First-principles data

Crystal; Symmetry; Case; Method; Remark; Result
(010) monoclinic FOSc surface; -; slab thickness = 5.1 Å; PBEsol; -; valence band maximum below the vacuum level 3.82 eV
(11-20) GaRhSr2 surface; R3m; slab thickness = 10.7 Å; PBEsol; -; near-Fermi-level density of states (DOS, window half-width ≈ 0.2 eV) 0.692 states/eV per atom
A15 AlV3; -; In-on-Al substitution, 1 in every 8 substituted; optB88-vdW; doubtful: it includes the strain energy of another functional's geometry; energy of substitution 1.00 eV
Cl6NaTl2Y; R-3; -; r2SCAN+SOC; doubtful: it includes the strain energy of another functional's geometry; formation energy -1.94 eV per atom
AgCo6Cu; C2/m; Ir-on-Co substitution (next to 2 Ag, 8 Co and 2 Cu), 1 in every 24 substituted; r²SCAN; doubtful: it includes the strain energy of another functional's geometry; energy of substitution 0.01 eV
Au6Mn2Pd3; C2/m; -; OFR2; -; calculated band gap E_g 0.00 eV
B4VW; Pmmm; -; r2SCAN-L; doubtful: it includes the strain energy of another functional's geometry; ΔH_mix relative to VB2 (P6/mmm) and WB2 (P6/mmm) -4.462 meV/atom
NSc2SnTi; P4/mmm; vanadium-on-Sc substitution, 1 in every 12 substituted; HSE12; -; "near-Fermi-level density of states (DOS, window half-width ≈ 0.4 eV) 0.357 states/eV per atom; near-E_F spin polarization -2.08 %; total magnetic moment per cell 8.682 μ_B; largest local magnetic moment (spin contribution) 2.203 μ_B"
calcium titanate-type Al2MgO4; -; Na-on-Al substitution, with 12.5% sodium; r²SCAN; -; "a 2.811 Å; b-axis lattice constant 9.367 Å; unit-cell parameter c 9.451 Å; doped-site bond distance d_avg, averaged over the 6 nearest neighbours 2.172 Å; relative change in volume per atom 4.287 %"
Ga2SnTe; I-42d; Bi substituting for Te, 1 in 10; r²SCAN; -; "a 6.199 Å; unit-cell parameter c 12.49 Å; doped-site bond distance d_avg, averaged over the 4 nearest neighbours 2.733 Å; relative change in volume per atom 0.089 %"
CrHO2; Cc; neutral O vacancy (site 1 of 2), 32-atom supercell, referenced to the pure elements; HSE06; doubtful: it includes the strain energy of another functional's geometry; defect formation energy 4.35 eV
ordered InSe0.5S0.5; P6_3mc; neutral Se vacancy (site 1 of 2), simulation box of 48 atoms; HISS; -; "calculated maximum gap around the Fermi energy 1.377 eV; calculated energy gap between occupied and unoccupied states 1.377 eV"
(100) AlGa4N3P2 surface; C2; slab thickness = 15.4 Å; r²SCAN; doubtful: it includes the strain energy of another functional's geometry; surface energy σ 2.11 J m-2
(001) ullmannite-type IrSbSe surface; -; slab thickness = 9.3 Å; HSE06; -; calculated smallest valence-to-conduction band gap at the same k-point 0.927 eV
HfPd3; R-3m; (0001) surface, 4.6 Å film; LDA; -; calculated band gap E_g 0.00 eV
ClH2La; R-3m; nanosheet, thickness 1 layer; HSE06+D3; -; cleavage energy E_cl 0.17 J m-2
(010) Bi3SbTe6 surface; P2_1/m; slab thickness = 4.3 Å; HISS; -; EA 3.67 eV
ordered Hf0.125Ti0.875S; P-6m2; -; PET-OMAD-S (machine-learned potential); -; Debye temperature from elastic constants 593.6 K
B4Y; P4/mbm; La-on-Y substitution, 1 in every 8 substituted; r2SCAN+SOC; -; energy of substitution 0.36 eV
K2LiSb; Cmcm; Co-on-Li substitution, 1 in every 8 substituted; PBEsol; -; energy of substitution 2.16 eV
Fe3PW2; P6_3/mmc; neutral P vacancy, simulation box of 36 atoms; r²SCAN; -; "near-Fermi-level density of states (DOS, window half-width ≈ 0.4 eV) 0.655 states/eV per atom; near-E_F spin polarization -2.23 %; total magnetic moment per cell 44.6 μ_B; largest local magnetic moment (spin contribution) 2.576 μ_B"
AgF4NaO4V2; P2/c; neutral Cu interstitial defect, simulation box of 48 atoms; PBEsol+DMFT; -; "largest local d moment surviving at long times in the paramagnet 0.688 μ_B; largest instantaneous d-shell magnetic moment 1.550 μ_B"
Co2Ni2IrAl5; C2/m; -; MS2; doubtful: it includes the strain energy of another functional's geometry; formation energy -0.69 eV per atom
Heusler Co2GaMn; -; Ni-on-Co substitution, 1 in every 16 substituted; PBEsol; -; "near-Fermi-level density of states (DOS, window half-width ≈ 0.4 eV) 0.646 states/eV per atom; near-E_F spin polarization 57.12 %; total magnetic moment per cell 33.48 μ_B; largest local magnetic moment (spin contribution) 2.712 μ_B"
SnTa2; I4/mmm; -; r²SCAN; -; volume 19.0 Å³/atom
Zr4N; Pm-3m; -; AM05; -; near-Fermi-level density of states (DOS, window half-width ≈ 0.4 eV) 0.872 states/eV per atom
(001) Co8In surface; I4/mmm; slab thickness = 3.6 Å; HSE06; doubtful: the cells may be in different spin or electronic states, so their differences needn't come from the stated change; workfunction 4.17 eV
BaNb2O6; C2/m; -; HSE06; -; formation energy -2.94 eV per atom
BLaS3; P2_1/m; -; HSE06; -; formation energy -1.43 eV per atom
Co2Pt; Pnma; neutral Co vacancy (site 2 of 2), simulation box of 24 atoms; r²SCAN; -; "mean radial displacement of the defect's first coordination shell (positive outward) -0.012 Å; max. displacement of host atoms 0.137 Å"
TaPt2Pd; Pmmn; (100) surface, 13.6 Å film; r²SCAN; -; "average nearest-neighbor distance 2.701 Å; slab thickness between the outermost nuclei 11.60 Å; minimum distance between any two atoms 2.629 Å"
AlGaS3; -; neutral S vacancy (next to 3 Al and 1 Ga) in a sheet, simulation box of 20 atoms; r2SCAN+D3(BJ); doubtful; EA 3.78 eV